Simulation summary

## Mg2RhPd2Zn5 (P4/mbm)
r2SCAN results
main component Vzz of the EFG tensor at Mg: -2.45 ×10²¹ V/m²
electric field gradient asymmetry η at the magnesium nucleus: 0.79
Mg quadrupolar coupling constant CQ (absolute value): 11.8 MHz
highest Mg NQR frequency: 3.23 MHz
main component Vzz of the EFG tensor at Rh: 2.14 ×10²¹ V/m²
electric field gradient asymmetry η at the rhodium nucleus: 0.00